DFT results

formula	system	functional	remark	E_seg,min (from a bulk Mo substitutional site, negative if bound) [eV]
Zn at the bcc Mo Σ17 (530)[001] symmetric tilt grain boundary	one solute atom per 0.87 nm²	RPBE	the same calculation in r2SCAN missed its lab check	-0.43